Calculated properties

Within r2SCAN, of the electrons alone, at long wavelengths, tetragonal Ac$_2$MgO$_4$ (No. 139) is found to have a linear birefringence of 0.046 and an index of refraction of 2.065.

orthorhombic ordered DyAlTe$_{0.5}$Se$_{2.5}$ (No. 38) was studied in r2SCAN, of the electrons alone, at long wavelengths, where its linear birefringence equals 0.051 and its index of refraction equals 3.069.

Within PBEsol+U, of the electrons alone, at long wavelengths, rhombohedral Pb$_2$FeNbO$_6$ (No. 146) is found to have a linear birefringence of 0.097 and an index of refraction of 2.789.

tetragonal BS (No. 87) was studied in r2SCAN, of the electrons alone, at long wavelengths, where its linear birefringence equals 0.193 and its index of refraction equals 2.487.

GeB2As4O11 (C2) was studied in HSE06, of the electrons alone, at long wavelengths, where its linear birefringence equals 0.128 and its index of refraction equals 1.673.

GaSiAs (P212121) was studied in r2SCANh, of the electrons alone, at long wavelengths, where its linear birefringence equals 0.416 and its index of refraction equals 4.163.

TiB2O5 (Amm2) was studied in r2SCANh, of the electrons alone, at long wavelengths, where its linear birefringence equals 0.130 and its index of refraction equals 1.761.

Within r2SCAN, of the electrons alone, at long wavelengths, tetragonal RaTiO$_3$ (No. 99) is found to have a linear birefringence of 0.211 and an index of refraction of 2.276.

Within r2SCAN, of the electrons alone, at long wavelengths, orthorhombic La$_2$LuYTi$_4$O$_{10}$S$_4$ (No. 38) is found to have a linear birefringence of 0.005 and an index of refraction of 2.496.

Within r2SCAN, of the electrons alone, at long wavelengths, tetragonal Sr$_3$TiGeO$_7$ (No. 107) is found to have a linear birefringence of 0.046 and an index of refraction of 2.095.

cubic La$_3$Sc$_2$Ga$_3$O$_{12}$ (No. 230) was studied in r2SCANh, of the electrons alone, at long wavelengths, where its linear birefringence equals 0.000 and its index of refraction equals 1.959.

Within r2SCANh, of the electrons alone, at long wavelengths, rhombohedral LiNbWO$_6$ (No. 146) is found to have a linear birefringence of 0.455 and an index of refraction of 1.976.

Within r2SCANh, of the electrons alone, at long wavelengths, orthorhombic NdTiNbO$_6$ (No. 33) is found to have a linear birefringence of 0.156 and an index of refraction of 2.252.

YAlN2 (P3121) was studied in r2SCAN, of the electrons alone, at long wavelengths, where its linear birefringence equals 0.039 and its index of refraction equals 2.371.

Within r2SCAN, of the electrons alone, at long wavelengths, trigonal BaCdTe$_2$ (No. 156) is found to have a linear birefringence of 0.001 and an index of refraction of 2.610.

tetragonal Ta$_3$V$_5$O$_{20}$ (No. 75) was studied in r2SCAN+U, of the electrons alone, at long wavelengths, where its linear birefringence equals 0.322 and its index of refraction equals 2.278.

Within HSE06, of the electrons alone, at long wavelengths, rhombohedral ZrSnN$_2$ (No. 166) is found to have a linear birefringence of 0.009 and an index of refraction of 3.731.

Within r2SCANh, of the electrons alone, at long wavelengths, Zn3BeS4 (R3m) is found to have a linear birefringence of 0.007 and an index of refraction of 2.259.

tetragonal CeHf$_3$Zr$_4$O$_{16}$ (No. 119) was studied in r2SCAN, of the electrons alone, at long wavelengths, where its linear birefringence equals 0.083 and its index of refraction equals 2.291.

Within r2SCAN, of the electrons alone, at long wavelengths, rhombohedral KNa$_2$AlF$_6$ (No. 146) is found to have a linear birefringence of 0.000 and an index of refraction of 1.373.

Within r2SCAN, of the electrons alone, at long wavelengths, rhombohedral ordered BaHf$_{0.375}$Zr$_{0.625}$O$_3$ (No. 166) is found to have a linear birefringence of 0.000 and an index of refraction of 2.105.

Within r2SCAN, of the electrons alone, at long wavelengths, triclinic Cu$_4$Mo$_5$O$_{17}$ (No. 2) is found to have a linear birefringence of 0.361 and an index of refraction of 2.982.

Within r2SCAN, of the electrons alone, at long wavelengths, NaLiSn2Br3Cl3 (R3) is found to have a linear birefringence of 0.037 and an index of refraction of 1.946.

trigonal BaNbO$_2$N (No. 144) was studied in r2SCANh, of the electrons alone, at long wavelengths, where its linear birefringence equals 0.013 and its index of refraction equals 2.403.